At the r²SCAN+U level, MgVBO4 [Cmcm] shows an effective electron mass in the b direction of 5.5 m_0, an electron m* (∥ c) of 9.6 m_0 and an a-axis electron effective mass of 12 m_0.
According to r2SCAN meta-GGA, Cs₂RbF₃ [Immm] has an a-axis electron effective mass of 0.44 m_0, an effective electron mass in the b direction of 0.45 m_0 and an electron m* (∥ c) of 0.45 m_0.
According to r²SCAN+rVV10, CaZnBr4 [Cmcm] has an a-axis electron effective mass of 0.36 m_0, an electron m* (∥ c) of 0.48 m_0 and an effective electron mass in the b direction of 0.69 m_0.
At the r²SCAN+U level, Mg3MnO2(BO3)2 [C2/m] shows an effective electron mass in the b direction of 4.0 m_0 and an electron m* at 5° relative to the c axis of 21 m_0.
At the r²SCAN+U level, MnZrNbO₆ [P4₂nm] shows an electron effective mass in the ab plane of 30 m_0 and an electron m* (∥ c) of 28 m_0.
According to r2SCAN meta-GGA, Sr₃V₂S₈ [R-3m] has an electron effective mass in the ab plane of 2.1 m_0 and an electron m* (∥ c) of 2.7 m_0.
At the r²SCAN+rVV10 level, K3YU2Se6 [C2/m] shows an effective electron mass in the b direction of 0.44 m_0, an electron effective mass along a direction 2° from [100] of 0.50 m_0 and an effective electron mass at 2° to the ab-plane normal of 0.73 m_0.
At the r2SCAN meta-GGA level, CuZrS₃ [P2₁/m] shows an electron m* at 15° relative to the c axis of 1.6 m_0, an effective electron mass in the b direction of 2.6 m_0 and a m_e* (15° from a*) of 3.7 m_0.